First-principles data

[DFT-r2SCAN] Sr₂Pd₃CuBi₄ (P4̄m2, no. 115): lattice constant a = 4.782 Å, lattice constant c = 11.11 Å, density = 9.115 g/cm³, mean distance to the nearest neighbour = 2.906 Å
[DFT-PBEsol] Sr4Hg5La (P4/mmm): lowest optical phonon at the zone centre (negative if imaginary) = 26.50 cm⁻¹
[DFT (LDA)] Ba3SrO4 (Amm2): hole mass (harmonic mean over directions) = 2.146 m_e
[AM05] IrCo₃ (Imm2, no. 44): density of states within about 0.2 eV of the Fermi level = 1.114 states/eV per atom, mean Fermi velocity = 2.725 10⁵ m/s, spin polarisation near the Fermi level = -15.20 %, largest spin moment on one atom = 1.637 μB
[PBEsol+DMFT] FeTi₂Ga₂ (P4/mbm, no. 127): largest lasting moment of a d shell in the paramagnet = 0.899 μB, largest instantaneous moment of a d shell = 2.003 μB, mass enhancement of the quasiparticles = 1.953
[MACE-MPA-0 (machine-learned potential)] Sc₂SbSe (R3̄m, no. 166): lowest optical phonon at the zone centre (negative if imaginary) = 122.7 cm⁻¹
[SCAN] InGa₂TeSe₂ (P3m1, no. 156): calculated band gap = 0.50 eV
[DFT-HSE06] Ag4In4Se5S3 (P1), -1% biaxial strain in the (001) plane: volume = 26.7 Å³ per atom